* CsCrW<sub>2</sub>O<sub>8</sub> [P-3m1]: r2SCAN+U paramagnetic Curie–Weiss temperature -11 K
* Sr<sub>3</sub>Ag<sub>2</sub>O<sub>5</sub> [Immm]: r2SCAN meta-GGA silver 4d occupation number per atom 9.4, band center ε_4d − E<sub>F</sub> of occupied Ag states -4.64 eV, oxygen 2p occupation number per atom 5.2, band center ε_2p − E<sub>F</sub> of occupied O states -2.85 eV